Crystal; Case; Functional; Remark; Spin-orbit correction to the optical mass of the rigid-band host at equal hole concentration [%]
InP (F-43m) with Hg on 3.12% of the In sites (6.1×10²⁰ cm⁻³); periodic array of neutral dopants, at the undoped r2SCAN+rVV10 lattice; r²SCAN; the same calculation in HSE06 missed its lab check; 7
heavily P-doped γ-InSe (R3m), [P] = 3.4×10²⁰ cm⁻³ (2% of Se sites); bulk layered crystal, periodic array of neutral dopants, site beside 3 In (in its layer's lower half, along z), at the undoped r2SCAN+rVV10 lattice, site symmetry 3m; r2SCAN on r2SCAN+rVV10 geometries; "the same calculation in HSE06 missed its lab check; another form is close in energy, and other methods may prefer it"; 1